When K3TaO4 (Pnma) is calculated with HSE, the calculated Eg is 5.74 eV. When Li3Pd (Fm-3m) is calculated with r²SCAN, the bulk elastic modulus is 38 GPa. We ran DD-r2SCANH with spin-orbit coupling on ZnSiN2 (Pmc21) and found that its calculated Eg is 4.92 eV. We ran r²SCAN on SnGe19Si12 (I-43m) and found that its average volume per atom is 22.0 Å3/atom.